First-principles data

- a-Al2O3 functionalized with OH at 7.2 groups/nm², surface Al atom (bonded to 5 O, and to F of the adsorbate; 1.9 Å below the adsorbate-free surface's top heavy atom) beside intact adsorbed XeF2, θ = 0.90 nm⁻²: r2SCAN ΔSCF on r2SCAN+rVV10 geometries (remark: its lab check passed, but had no case like this; one small patch, and a learned potential made the glass; the surface is metastable, as it has a lower form; at best metastable, as a reacted form is lower) Al 2p3/2 CLS relative to the substrate component 0.88 eV, initial-state contribution to the Al 2p3/2 core-level shift relative to the substrate peak 0.71 eV, Al 2p3/2 XPS shift due to final-state effects, measured from the substrate's own peak 0.17 eV